the transition state for diffusion of B into the Al-terminated NiAl(100) surface, 1.5 B atoms/nm², between its most stable site on the surface and that up to 2.15 Å deep
functional: rev-vdW-DF2
remark: the saddle leads to a state with a displaced host atom
frozen-host vibration frequency of the boron atom for the softer of its two modes transverse to the path: 405 cm⁻¹
higher frequency of the two B modes orthogonal to the reaction coordinate in a rigid host: 678 cm⁻¹

subsurface interstitial B under the Co/Si-terminated CoSi2(110) surface, 1.2 B atoms/nm², most stable site 2.15 to 4.3 Å deep
functional: rev-vdW-DF2
lowest of the three B normal-mode frequencies in a rigid host: 401 cm⁻¹
middle of three vibrational eigenfrequencies with only the B atom free to move: 449 cm⁻¹
frequency ν of the stiffest of the three localized B modes with the host held fixed: 664 cm⁻¹